Within PBE, Fe$_2$Co$_3$Ga in P4/mmm, No. 123 ((100) biaxial strain, ε = +1.5%) is found to have a density of states within about 0.2 eV of the Fermi level of 0.537 states/eV per atom, a spin polarisation near the Fermi level of -36.26 % and a largest spin moment on one atom of 2.685 μB.

Within r2SCAN, PdNiPb in P4/nmm is found to have a density of states within about 0.2 eV of the Fermi level of 0.524 states/eV per atom.

tetragonal MoTiSr<sub>2</sub>O<sub>6</sub> in No. 87 (+2% (110) biaxial strain) was studied in PBEsol, where its density of states within about 0.2 eV of the Fermi level equals 0.337 states/eV per atom, its largest spin moment on one atom equals 0.000 μB, its energy relative to the unstrained cell equals 11.98 meV/atom and its mean in-plane stress, positive in tension equals 7.469 GPa.

Within SCAN, InPtAgGa in F$\bar{4}$3m, No. 216 (remark: doubtful) is found to have a density of states within about 0.2 eV of the Fermi level of 0.305 states/eV per atom.